[rev-vdW-DF2] 4-atom Ni cluster on a free-standing MoS2 monolayer with 1/16 of the top-layer S atoms removed, best structure from the search, no reaction with the substrate (remark: the same calculation in r2SCAN+rVV10 missed its lab check): energy per atom relative to the bulk metal = 1.04 eV
[rev-vdW-DF2//r2SCAN+rVV10] Si(111), with one H on each top Si atom, etch step (*Si)SiCl3 + Cl(g) → *Si• + SiCl4(g) (Cl• breaking the last Si-Si back bond; once the site has reacted with 2 HCl), 1.15 nm² cell (remark: r2SCAN+rVV10 missed its lab check on barriers; a barrierless path may exist; its electronic state is in doubt; semilocal DFT tends to lower or remove radicals' barriers; the path was followed in a higher electronic state): activation barrier relative to the adsorbed state = 0.20 eV, barrier for the reverse step, starting from the adsorbed products = 2.72 eV, largest cumulative energy rise from any state to a later one on the reaction and desorption pathway = 0.33 eV
[scalar-relativistic r2SCAN] isolated system of one neutral nickel atom and one neutral mercury atom, CM-frame energies, classical scattering off the repulsive wall of the lowest electronic state found (remark: not checked against measurements): transport cross-section σtr at E = 100 eV = 4.60 Å², transport cross-section σtr at E = 300 eV = 2.93 Å², transport cross-section σtr at E = 1000 eV = 1.65 Å², transport cross-section σtr at E = 3000 eV = 0.926 Å²
[HSE06] single N-for-O substitution in an amorphous oxide with cation composition In:Ga:Zn = 1:1:2, site average (remark: a learned potential made the glass; not checked against measurements, and a related check on crystals missed): trap level Et − Ev (+/-) = 1.45 eV
[r2SCAN+rVV10] substrate-free Hf0.5Zr0.5O2 film with a thickness of 4 cation layers, cut parallel to the (011) plane of the polar Pca21 crystal, c-axis polarization, alternating hafnium and zirconium planes, uptake of 3 H2O per face, negative face gaining 1 H⁺ from the positive face, both per 37 Å² cell (remark: not checked against measurements; sensitive to the arrangement of H; the k-mesh can miss a band edge): Eea relative to the bulk conduction-band edge (positively polarised face) = 2.30 eV, EA (bulk band edge, negative polar face) = 1.46 eV
[LDA] polar orthorhombic (Pca21) ZrO2 with Ta on 3.12% of the cation sites and N on 1.56% of the anion sites, stress-free, one quasi-random Zr31TaO63N cell, uniform polarization reversal through the tetragonal structure (remark: not checked against measurements): polarization switching barrier = 40.0 meV per formula unit, E_reversed − E_initial (dopants fixed in place) = 0.1 meV per formula unit, ½ΔP on switching, c-axis component = 56.4 μC/cm²
[ωB97M-V/SMD//B3LYP-D4] the second transition state in the aqueous cleavage of the Si-Si bond of Si(SiH3)(OH)2-SiH3 (a cluster model of silicon) by HF2⁻ with NH4⁺, 3 further explicit waters, etchant at 1 mol/L, its parts already together, associative path; at this point: Si-Si breaks and H transfer: Wiberg bond order (WBO) of the silicon–silicon bond to the leaving group = 0.09, q_IAO(central Si) = 1.55 e, partial charge on the leaving silicon from intrinsic atomic orbital analysis = -0.29 e
[scalar-relativistic r2SCAN] isolated system of one neutral sodium atom and one neutral vanadium atom, lowest-lying state found, measured from the free-atom dissociation limit (remark: not checked against measurements; r2SCAN's free V atom has a configuration that isn't the lowest in CCSD(T)): potential energy of interaction with the atoms 2.2 Å apart = 0.206 eV, potential energy of interaction with the atoms 2.4 Å apart = -0.257 eV, potential energy of interaction with the atoms 2.6 Å apart = -0.511 eV